We ran LAK on r²SCAN geometries on an O atom (bonded to 3 Ga; 2.47 Å from the defect) at an O vacancy holding one H (charge +1; as H on metal; the missing O was bonded to 3 Ga; nearest metals Ga at 1.6 Å, Ga at 2.2 Å, Ga at 2.7 Å, Zn at 3.2 Å and Ga at 3.5 Å) in gallium zinc oxide (amorphous, 2 Ga per 1 Zn) (remark: such values missed their lab check; a learned potential made the glass) and found that its ¹⁷O quadrupolar coupling constant C_Q is 4.87 MHz.

We ran HSE06 on r²SCAN geometries on an O atom (bonded to 2 In and 1 Ga at 1.88 to 2.13 Å) in indium gallium oxide (amorphous, 2 In per 1 Ga) (defect-free quenched configuration #8) (remark: such values missed their lab check; a learned potential made the glass) and found that its ¹⁷O quadrupolar coupling constant C_Q is -3.58 MHz.

We ran ωB97M(2) with measured sublimation enthalpies and rev-vdW-DF2's formation energy of the solid on the reaction 1/2 [RuCl2(CO)3]2(g) + 3 [Al(CH3)2Cl]2(g) → RuAl2(s) + 4 Al(CH3)Cl2(g) + 3 CO(g) + 8 CH3(g) (remark: the same calculation in ωB97M-V missed its lab check) and found that its reaction enthalpy at 298 K is 16.78 eV.

When a Zn atom (with a share of the trapped electrons; neighbours O at 2.05, 2.05 and 2.08 Å; nearest metal Ga at 2.59 Å; 1.52 Å from the defect) at an O vacancy with one H 2.4 Å away (charge -1; as H on metal; the missing O was bonded to 1 Ga and 2 Zn; the metals nearest to the vacant site are Zn at 1.5 Å, Ga at 1.6 Å, Zn at 1.6 Å, Zn at 3.5 Å and Ga at 3.6 Å) in low-density amorphous structure of InGaZnO4 at 5.24 grams per cubic centimetre is calculated with r²SCAN ΔSCF (remark: not checked against measurements; a learned potential made the glass; metals trap two of the electrons, and in HSE06 such forms are almost never as stable as charge +1; without the cell's charged background, about 0.2 eV higher per unit of positive charge), the Zn 2p binding energy relative to the average for zinc in the defect-free film is -0.11 eV.

We ran HSE06 on Cl on O's site in amorphous Ga-Zn oxide (Ga:Zn = 5:1) (at an O site originally bonded to Ga at 1.81 Å, Ga at 1.92 Å, Zn at 2.02 Å) (remark: a learned potential made the glass; not checked against measurements; one site in one model; the ion has left its site, so it's more like an interstitial near a neutral vacancy; includes a lasting rearrangement of the glass) and found that its (+/-) thermodynamic transition level below the conduction band edge is -0.21 eV.

We ran r²SCAN molecular dynamics on the recoil ejection of TiCl3 from the surface of initially bare TiN(100), then modified (N replaced by 3 Cl: 5.6 per nm²) (kick along the outward normal to the group TiCl3 as a whole, which has 2 Ti-Cl bonds to the surface and whose Ti lies 1.39 Å below the highest atom, 0.71 nm² cell at 0 K, one trajectory after a recoil of 0.7788 eV, the departing fragment being the kicked atoms with any ligands that hung on them, less any that have broken away) (remark: may be off, as the trajectory didn't conserve energy well) and found that its normal-component kinetic energy of the leaving fragment at 66.94 fs is 0.19 eV, its normal-component kinetic energy of the leaving fragment at 210.09 fs is 0.11 eV, its normal-component kinetic energy of the leaving fragment at 381.32 fs is 0.04 eV and its normal-component kinetic energy of the leaving fragment at 541.31 fs is 0.09 eV.

We ran transition-state theory on r²SCAN+rVV10 with PBEsol's prefactor on a single Y atom adsorbed on Rh(110) (remark: this method missed its lab check on barriers; the slab's magnetism may be an artefact) and found that its k_hop,2 per path, second-easiest direction (T = 25 °C) is 1e-08 s⁻¹, its k_hop,2 per path, second-easiest direction (T = 100 °C) is 0.00011 s⁻¹, its k_hop,2 per path, second-easiest direction (T = 250 °C) is 4.7 s⁻¹ and its k_hop,2 per path, second-easiest direction (T = 400 °C) is 1700 s⁻¹.

When Zr migration by the vacancy mechanism in HfB2 [P6/mmm] (on Hf's site, paired with a vacancy of Hf) is calculated with optB86b-vdW on r²SCAN geometries (remark: not checked against measurements; may not be converged with the cell's size), the solute–vacancy binding energy (positive = attractive) is -0.01 eV.

When a substitutional F impurity at the Te site in CdTe (cadmium(II) telluride) (spin-polarized, total moment 1 μB at charge state 0 and 0 μB at charge state -1) is calculated with r²SCAN (remark: one charge is never the lowest (negative U); it has rearranged away from the named sites; one vibration describes it poorly; such barriers missed their lab check, and real ones can be far lower), the classical thermal barrier for electron capture from the 1D configuration-coordinate model, starting charge state 0 is 0.01 eV, the Marcus barrier height for electron trapping at the defect with charge 0 is 0.00 eV and the Eb (Marcus), hole capture, q = -1 is 0.01 eV.

We ran PBEsol on r²SCAN geometries on Cd diffusion by exchange with a vacancy in tetragonal WSi2 (tungsten silicide) [I4/mmm, #139] (Si-substitutional, in a pair with V_Si, rich limits at Δμi = 0 or zero vacancy formation energy, whichever is reached first, without other compounds) (remark: the same calculation in r2SCAN missed its lab check; may not be converged with the cell's size; diffusion in real samples may be far faster) and found that its Q with thermal equilibrium vacancies (W-rich limit) is 2.47 eV and its Q with thermal equilibrium vacancies (Si-rich limit) is 3.14 eV.

When a Zn atom (bonded to 4 O; 3.20 Å from the defect) at an O vacancy with one H 2.8 Å away (charge -1; as H on metal; the missing O was bonded to 3 In; the metals nearest to the vacant site are In at 1.4 Å, Zn at 2.0 Å, Zn at 2.4 Å, In at 2.5 Å and Zn at 3.2 Å) in indium zinc oxide (amorphous, 2 In per 1 Zn) is calculated with r²SCAN (remark: not checked against measurements; a learned potential made the glass; the structure isn't a minimum in HSE06; it may ionize in a larger cell; metals trap two of the electrons, and in HSE06 such forms are almost never as stable as charge +1; without the cell's charged background, about 0.2 eV higher per unit of positive charge; with the core hole its sign may differ), the Zn 1s binding energy shift without final-state effects, relative to the Zn average in the defect-free film is 0.20 eV and the ΔEB(Zn 1s, initial state) with respect to the same site in the defect-free cell is 0.08 eV.

When an O atom (bonded to 4 Zn at 1.92 to 1.98 Å) in amorphous phase of In-Ga-Zn-O with 2:1:2 cation stoichiometry (defect-free quenched configuration #6) is calculated with r²SCAN (remark: such values missed their lab check; a learned potential made the glass), the ¹⁷O quadrupolar coupling constant C_Q is -1.46 MHz and the electric-field-gradient (EFG) asymmetry η is 0.66.

We ran r²SCAN ΔSCF on r²SCAN+rVV10 geometries on an O atom (bonded to Ru) of intact adsorbed RuO4 on bare hexagonal La2O3(0001) (coverage 0.83 per nm²) (remark: its lab check passed, but had no case like this; the substrate's O line converged slowly; a little less sure, as it converged slowly) and found that its O 1s binding energy shift relative to the substrate peak is 1.61 eV and its screening component of the substrate-referenced oxygen 1s binding-energy shift is -1.79 eV.

We ran r²SCAN+rVV10 on a C atom (in C2H5O; bonded to 2 H, O and C) of reacted Si(OEt)4 (split into C6H15O3Si (on Hf and O) and C2H5O (on Hf)) on bare monoclinic HfO2(001) (coverage 0.95 per nm²) (remark: the surface is metastable, as it has a lower form; other products may be lower) and found that its d_C-H is 1.09 Å, its d_C-O is 1.42 Å, its carbon–carbon bond length is 1.51 Å and its height along the surface normal, measured from the adsorbate-free slab's topmost heavy atom is 1.8 Å.

When N diffusion along the coincidence interface of Ir(111) with Ti-terminated TiN(111) (matched at 16:13 surface cells, rotated by 13.9°, TiN strained by 0.8% and 0.8%) is calculated with r²SCAN (remark: this method missed its lab check; an idealized interface), the relative stability of substitutional N (energy above the lowest-energy N state there) is 0.80 eV and the relative energy of interstitial N, referenced to the most stable N state there is 0.00 eV.

We ran optB88-vdW//rev-vdW-DF2 on the reaction Ir(Me-amd)(CO)2* → Ir(CO)2* + Me-amd* on Ir(111) precovered with 5.6 NH per nm² (1.61 nm² cell, Me-amd: N,N'-dimethylacetamidinate) (remark: the same calculation in rev-vdW-DF2 missed its lab check on clean surfaces' barriers; the layer has a lower arrangement that the search missed; the layer rearranges into a higher form than its reference, and a lower one may exist; the search may have missed a lower arrangement of the layer) and found that its reaction barrier measured from the adsorbed reactant is 0.38 eV, its transition-state level on the energy profile, with the gas-phase reactant as zero is -2.06 eV and its ΔΔE_TS (covered − clean, each vs. gas phase) is 0.97 eV.